{"formula": "orthorhombic sodium silver phosphide (Na2AgP)", "sg": "Cmcm", "xc": "strained cells' levels (r²SCAN, without spin-orbit coupling)", "deformation potential constant E_1 for electrons [eV]": 2.0}
{"formula": "ordered chalcopyrite ZnSnP2", "xc": "strained cells' levels (r²SCAN, without spin-orbit coupling)", "deformation potential constant E_1 for electrons [eV]": 5.2}
{"formula": "rhombohedral zinc indium gallium oxide (ZnInGaO4)", "sg": "R3m", "xc": "strained cells' levels (r²SCAN, without spin-orbit coupling)", "deformation potential constant E_1 for electrons [eV]": 5.8}
{"formula": "c-Hf3N4", "xc": "strained cells' levels (r²SCAN, without spin-orbit coupling)", "deformation potential constant E_1 for electrons [eV]": 1.2}
{"formula": "trigonal silver scandium selenide (AgScSe2)", "sg": "P3m1", "case": "temperature: 300, bands: hse06, carriers: electrons, doping: 19", "xc": "strained cells' levels (r²SCAN, without spin-orbit coupling)", "deformation potential constant E_1 for electrons [eV]": 1.4}
{"formula": "tetragonal cadmium zinc telluride (CdZnTe2)", "sg": "I-42d", "xc": "strained cells' levels (r²SCAN, without spin-orbit coupling)", "deformation potential constant E_1 for electrons [eV]": 6.6}
{"formula": "orthorhombic Cs2P2S6", "sg": "Immm", "xc": "strained cells' levels (r²SCAN, without spin-orbit coupling)", "deformation potential constant E_1 for electrons [eV]": 1.2}
{"formula": "PbLa2Te4", "sg": "I-42d", "xc": "strained cells' levels (r²SCAN, without spin-orbit coupling)", "deformation potential constant E_1 for electrons [eV]": 0.8}
{"formula": "monoclinic TlSbP2S6", "sg": "P2_1", "xc": "strained cells' levels (r²SCAN, without spin-orbit coupling)", "deformation potential constant E_1 for electrons [eV]": 0.6}
{"formula": "orthorhombic silver zinc indium telluride (AgZnInTe3)", "sg": "C222_1", "case": "temperature: 600, bands: hse06, carriers: electrons, doping: 19", "xc": "strained cells' levels (r²SCAN, without spin-orbit coupling)", "deformation potential constant E_1 for electrons [eV]": 5.8}
{"formula": "tetragonal Mg2SeS", "sg": "P-4m2", "xc": "strained cells' levels (r²SCAN, without spin-orbit coupling)", "deformation potential constant E_1 for electrons [eV]": 1.7}
{"formula": "HgBeTe2", "sg": "I-42d", "xc": "strained cells' levels (r²SCAN, without spin-orbit coupling)", "deformation potential constant E_1 for electrons [eV]": 3.1}
{"formula": "rhombohedral HfH2S", "sg": "R3m", "xc": "strained cells' levels (r²SCAN, without spin-orbit coupling)", "deformation potential constant E_1 for electrons [eV]": 3.2}
{"formula": "tetragonal Ga2SbP", "sg": "I-42d", "xc": "strained cells' levels (r²SCAN, without spin-orbit coupling)", "deformation potential constant E_1 for electrons [eV]": 5.4}
{"formula": "orthorhombic SbSe2", "sg": "Cmc2_1", "xc": "strained cells' levels (r²SCAN, without spin-orbit coupling)", "deformation potential constant E_1 for electrons [eV]": 1.9}
{"formula": "ZnO", "sg": "F-43m", "xc": "strained cells' levels (r²SCAN, without spin-orbit coupling)", "deformation potential constant E_1 for electrons [eV]": 3.7}